r2SCAN with HSE06 band edges predicts that a fluorine atom occupying an oxygen lattice site in orthorhombic Ag2BrNO3 (Pnma, #62) (4c position, (x, y, z) = (0.29, 0.25, 0.71)) (remark: By its imaginary polar vibration the perfect crystal would distort at 0 K, and these numbers are for the undistorted form) has a unpaired electrons (charge +1) of 0.00, a unpaired electrons (charge 0) of 1 and a unpaired electrons (charge -1) of 0.00. r2SCAN with HSE06 band edges predicts that an oxygen atom occupying a sulfur lattice site in orthorhombic iron(II) disulfide has a unpaired electrons (charge +1) of 1, a unpaired electrons (charge 0) of 0.00, a unpaired electrons (charge -1) of 1 and a unpaired electrons (charge -2) of 0.00. r2SCAN with HSE06 band edges gives a nitrogen atom occupying an oxygen lattice site in orthorhombic Mg2OSe (Pmmn, #59) a unpaired electrons (charge +1) of 0.00, a unpaired electrons (charge 0) of 1 and a unpaired electrons (charge -1) of 0.00. r2SCAN with HSE06 band edges gives a silicon atom occupying an aluminum lattice site in magnesium aluminate spinel (Fd-3m, #227) (remark: further charges may be stable) a unpaired electrons (charge +1) of 0.00 and a unpaired electrons (charge 0) of 1. r2SCAN with HSE06 band edges predicts that a lanthanum atom occupying a calcium lattice site in orthorhombic Ca3MgO4 (Cmmm, #65) (Wyckoff position 2a (0, 0, 0)) (remark: further charges may be stable) has a unpaired electrons (charge +1) of 0.00 and a unpaired electrons (charge 0) of 1. r2SCAN with HSE06 band edges gives a chlorine atom occupying an oxygen lattice site in monoclinic BiLuO3 (C2/c, #15) (8f site, fractional coordinates 0.17, 0.46, 0.37) a unpaired electrons (charge +1) of 0.00, a unpaired electrons (charge 0) of 1 and a unpaired electrons (charge -1) of 0.00. r2SCAN with HSE06 band edges predicts that an oxygen self-interstitial in tetragonal BaO5PtSm2 (P4/mbm, #127) (remark: further charges may be stable) has a unpaired electrons (charge 0) of 0.00, a unpaired electrons (charge -1) of 1 and a unpaired electrons (charge -2) of 0.00. r2SCAN+rVV10 with HSE06 band edges gives the tellurium vacancy in trigonal As2Ge2Te5 (P-3m1, #164) (2d site at (1/3, 2/3, 0.41)) (remark: further charges may be stable) a unpaired electrons (charge +2) of 0.00, a unpaired electrons (charge +1) of 1 and a unpaired electrons (charge 0) of 0.00.